Simulation summary

formula; symmetry; system; method; remark; result
F on O's site in amorphous InGaZnO4 (cooled at 3 K/ps); -; at an O site originally bonded to In at 2.06 Å, In at 2.09 Å, In at 2.10 Å; r2SCAN; "a learned potential made the glass; not checked against measurements; one site in one model; in a larger cell the conduction band may take its electrons"; (+1/−1) defect level below the bottom of the conduction band -0.53 eV
amorphous Ta2O5 with 4.7 OH per nm²; -; "N atom (in C6H18N3Ti; bonded to 2 C and Ti; accepting an H bond from O; one of 3 alike) of the adsorbed product of the step O-H* + Ti(NMe2)4 → O-Ti(NMe2)3* + HNMe2, coverage 0.79 per nm²"; PBEsol ΔSCF on r2SCAN+rVV10 geometries; "its lab check passed, but had no case like this; one small patch, and a learned potential made the glass; the surface is metastable, as it has a lower form; the product may have lower forms"; N 1s binding energy (referenced to the vacuum level of the adsorbate-free surface, calibrated to one measured line) 402.47 eV
amorphous phase of In-Ga-Zn-O with 2:1:1 cation stoichiometry; -; "In atom (neighbours O at 2.08, 2.11, 2.11, 2.14 and 2.34 Å; nearest metal In at 3.30 Å; 2.76 Å from the defect) at interstitial H (charge +1; as a hydroxyl; nearest metals Ga at 2.4 Å, In at 2.7 Å, In at 2.8 Å, Ga at 2.9 Å and Zn at 3.0 Å)"; r2SCAN; "such values missed their lab check, which had only other elements; a learned potential made the glass"; "indium-115 quadrupolar coupling C_Q 208 MHz; electric-field-gradient (EFG) asymmetry η 0.09"
gas-phase reaction B(SiH3)Cl2 → B(SiH3)Cl + Cl; -; -; a collision-limit estimate on ωB97M(2)//PBE0-D3(BJ); not checked against measurements; "common logarithm of an upper bound on the high-pressure-limit rate constant in s⁻¹ at 200 °C -38.1; common logarithm of an upper bound on the high-pressure-limit rate constant in s⁻¹ at 300 °C -28.5; common logarithm of an upper bound on the high-pressure-limit rate constant in s⁻¹ at 400 °C -21.9"
oxidation of the Ge–Ge bond in the germanium cluster model Ge(GeH3)2(OH)–GeH3 by peracetic acid in aqueous solution; -; 3 extra explicit waters, c(etchant) = 1 mol/L, oxidation in one step; r2SCAN-D4/SMD//B3LYP-D4; this method missed its lab check; "G(reactant complex) − G(separated reactants) at 25 °C 14.2 kJ/mol; Gibbs energy of the transition state relative to the separated reactants (3 Ge-O bonds form, Ge-Ge breaks and O-O breaks, 25 °C) 73.9 kJ/mol; relative Gibbs energy of the post-reaction complex (25 °C, separated reactants as zero) -351.2 kJ/mol"
Y adatom on Al-terminated D019 Al3Y(10-11); -; ideal surface with the energetically preferred termination; PBEsol; "the same calculation in r2SCAN missed its lab check on pure metals' adatoms; its lowest form is Y on Al's site plus Al adatom; a lower path may exist; this ideal face wouldn't be stable in equilibrium"; "hopping barrier across [010] 1.44 eV; Arrhenius activation energy for diffusion (formation + migration) at right angles to [010], stoichiometric material at 300 °C 2.70 eV; migration energy barrier E_m across [010] with respect to the path's lowest metastable configuration 1.13 eV"
hydroxylated α-cristobalite SiO2(101) (single silanols, 4.9 OH/nm²); -; "Hf atom (in C7H20HfN3; bonded to 3 N, and to 2 O of the surface) of the adsorbed product of the step O-Hf(NEtMe)3* + MeNH2 → O-Hf(NHMe)(NEtMe)2* + HNEtMe (earlier: Hf(NEtMe)4 binds at O-H and loses NEtMe as HNEtMe), coverage 0.61 × 10¹⁴ cm⁻²"; HSE06 ΔSCF on r2SCAN+rVV10 geometries; "its lab check passed, but had no case like this; its calibration, in a metal, may not carry over; the product may have lower forms; less sure for a transition metal in a compound"; Hf 4f7/2 binding energy (referenced to the vacuum level of the adsorbate-free surface, calibrated to one measured line) 20.99 eV
gas-phase dissociative electron attachment e⁻ + GaMe2(NMe2) → GaMe(NMe2)⁻ + CH3; -; -; B2GP-PLYP-D3(BJ)//ωB97X-D3(BJ); not checked against measurements; reaction threshold energy from thermochemistry at 0 K 2.03 eV
Pd13Ga5; C2/m, #12; r2SCAN-relaxed structure, b < c < a; PBEsol + Boltzmann transport with a constant mean free path; not checked against measurements; "orbital MR (B ⊥ I, Bλ = 100 T nm, three-axis average) 3.7 %; orbital MR (B ⊥ I, Bλ = 1000 T nm, three-axis average) 80 %; longitudinal orbital magnetoresistance Δρ/ρ at Bℓ = 100 T nm, averaged over three axes 1.9 %; longitudinal orbital magnetoresistance Δρ/ρ at Bℓ = 1000 T nm, averaged over three axes 31 %"
Ru (0001), bare; -; "reaction HfCp2Cl2 → C10H9Cl2Hf* + H* (by C-H scission; HfCp2Cl2 = dichlorobis(cyclopentadienyl)hafnium) at a full inhibitor layer of butanethiol (bound by BuSH → C4H9S* + ½ H2; 5.7 per nm²), at a gas pressure of 10 Pa, in a 1.57 nm² simulation cell"; transition-state theory on r2SCAN+rVV10; "not checked against measurements; a surface atom is drawn up, over an unknown barrier; from a constrained structure, not a true saddle; the inhibitors move aside, over an unknown barrier; with estimated vibrations"; "log10 of the prefactor of the reaction from the adsorbed state in s⁻¹ at 250 °C 12.2; log10[k(250 °C)/s⁻¹] for the adsorbed precursor state reacting -52.8"
dissociative electron ionisation of an isolated RuF(NH2) molecule into RuF⁺, neutral NH2 and 2 outgoing electrons; -; -; ωB97M-V//ωB97X-D3(BJ); not checked against measurements; reaction threshold energy from thermochemistry at 0 K 11.52 eV
SiBr adsorbed on Mo(110) already carrying 14.3 Si adatoms per square nanometre; -; lateral cell area: 1.12 nm²; r2SCAN+rVV10//rev-vdW-DF2; the same calculation in rev-vdW-DF2 missed its lab check on clean surfaces; "formation energy E_f with respect to gaseous SiH4, HBr and H2 -1.34 eV; change in adsorption energy relative to the clean surface (positive = weaker binding) 1.31 eV"
β-Si3N4(0001) with 6.0 OH and 6.0 NH per nm²; -; reaction N-H* + Mo(NMe2)4 → N-Mo(NMe2)3* + HNMe2 (Mo(NMe2)4 = tetrakis(dimethylamido)molybdenum), 1.50 nm² cell, gas at 10 Pa; transition-state theory on r2SCAN+rVV10; "this method missed its lab check on sticking probabilities; a higher saddle may lie on the way; a structure isn't fully relaxed; an unconfirmed saddle; its electronic state is in doubt; other bonds change too; the product isn't quite the equation's; the slab has a lower form; with estimated vibrations"; "log10(net TOF / s⁻¹) at 150 °C, without competing reactions -9.2; log10(net TOF / s⁻¹) at 250 °C, without competing reactions -8.2; log10(net TOF / s⁻¹) at 350 °C, without competing reactions -7.5; log10(net TOF / s⁻¹) at 450 °C, without competing reactions -7.0"
Pt(111) + 1.2 Br/nm² (adsorbed on the bare surface); -; A = 0.80 nm² per surface cell; r2SCAN+rVV10; "from a provisional projection; r2SCAN+rVV10's magnetism here may be an artefact"; "initial-state average ICOHP of the back bonds to Pt left unbroken, for surface Pt that gains 1 added Br neighbors -1.08 eV; mean ICOHP of the intact Pt–Pt back bonds after modification, for surface Pt bonded to 1 added Br -1.00 eV"
ZrO2; Pca21; Pt on Zr's site; r2SCAN with HSE06 band edges; "a charge may not be stable; such peaks were too low in GaN"; E_em (radiative h⁺ capture, initial charge -1) 1.50 eV
the reaction NH3* + Cl* → NH2* + HCl* on Ir(111); -; -; RPBE//rev-vdW-DF2; -; energy barrier measured from the isolated adsorbed reactants 1.86 eV
isolated neutral V–Co diatomic system; -; for the lowest-energy unrestricted determinant found; scalar-relativistic Hartree-Fock; unlike r2SCAN's; "net number of unpaired electrons at 1.1 Å 0.00; net number of unpaired electrons at 1.8 Å 0.00"
gaseous InF(C2H5)2; -; -; RPBE//r2SCAN+rVV10; only r2SCAN+rVV10 has a lab check's verdict; energy of dimerization per dimer, negative for a bound dimer -1.24 eV
amorphous Na2Si2O5; -; reaction Na-O + H2O → Na-OH + H-O of one molecule with one Na-O bond, at one 2.23 Å bond picked as typical, with the attacked Na bonded to 5 O, and the leaving O to 1 Si and 3 Na at angles of 97°, 97° and 134° to the bond; r2SCAN on r2SCAN+rVV10 geometries; "barely checked against measurements; a learned potential made the glass; other bonds change too; probably about 0.2 eV too low, to judge by coupled cluster on molecules; the search is unsure in glasses with a metal; includes the molecule's move from another atom, where it may react more easily; the attacked bond doesn't fully break"; activation energy relative to the molecule's lowest-energy state next to the bond 1.65 eV
dissociative electron attachment to gas-phase Al(OH)3 producing Al(OH)2⁻ and OH; -; -; B2GP-PLYP-D3(BJ)//ωB97X-D3(BJ); not checked against measurements; reaction threshold energy from thermochemistry at 0 K 4.16 eV
hydroxyl-terminated α-Al2O3(0001) at a bridging OH coverage of 15.3 nm⁻²; -; "In atom (in C2H6In; bonded to 2 C, and to 2 O of the surface) of the adsorbed product of the step O-H* + InMe3 → O-InMe2* + CH4, coverage 0.73 × 10¹⁴ cm⁻²"; HSE06 ΔSCF on r2SCAN+rVV10 geometries; "its lab check passed, but had no case like this; its calibration, in a metal, may not carry over; the product may have lower forms"; In 3d5/2 binding energy (referenced to the vacuum level of the adsorbate-free surface, calibrated to one measured line) 448.81 eV
C; Fd-3m; recoiling C atom, bonded to 4 C, 184-atom cell at 0 K, kicked about 3° off [100], 52° from pointing at a bonded neighbour, on a line that passes 0.2 Å from the C atom 3.5 Å ahead, one trajectory after a recoil of 32.6 eV; r2SCAN molecular dynamics; -; "time at which the potential energy reaches its maximum 29.1 fs; PKA displacement magnitude Δr at maximum E_pot 2.37 angstrom; minimum C–C pair separation r_min attained in the simulation box 1.11 angstrom"
aniline adsorbed on amorphous HfO2 with 6.7 OH per nm²; -; adsorbed without dissociation, 0.84/nm²; RPA+rSE@PBEsol//r2SCAN+rVV10; "not checked against measurements; one small patch, and a learned potential made the glass"; adsorption energy (negative if bound) -1.38 eV
interstitial H in amorphous In-Ga-Zn oxide (In:Ga:Zn = 1:2:1); -; 32 sampled sites that can trap electrons, Fermi level at the conduction band minimum; HISS; a learned potential made the glass; "fraction of sites where charge state +1 has the lowest formation energy 81 %; fraction of sites where charge state -1 has the lowest formation energy 19 %"